First-principles data

perovskite scandium chromite, transition: Néel
functional: r²SCAN fit to orders
mean-field Néel temperature T_N from energy mapping: 94 K
Weiss constant from a fit to ordered spin states: -82 K
spin-wave bandwidth (total-energy mapping method): 18 meV
spin-wave speed c from a spin model fitted to the energies of magnetic orderings: 5.7 km s⁻¹

Ba2NiWO6 in Fm-3m, transition: Néel
functional: r²SCAN+U fit to orders
mean-field Néel temperature T_N from energy mapping: 44 K
Weiss constant from a fit to ordered spin states: -46 K
spin-wave bandwidth (total-energy mapping method): 12 meV

calcite-type iron(III) borate in R-3c, #167, transition: Néel
functional: r²SCAN+U+rVV10 fit to orders
mean-field Néel temperature T_N from energy mapping: 425 K
Weiss constant from a fit to ordered spin states: -475 K
spin-wave bandwidth (total-energy mapping method): 44 meV
spin-wave speed c from a spin model fitted to the energies of magnetic orderings: 16.3 km s⁻¹